First-principles data

| crystal | space group | theory | calculated band-gap energy [eV] |
|---|---|---|---|
| RbAuSb | Cmcm, orthorhombic | r2SCAN | 0.71 |
| NaBF$_4$ | I$\bar{4}$2m, tetragonal | an optimally tuned hybrid | 14.49 |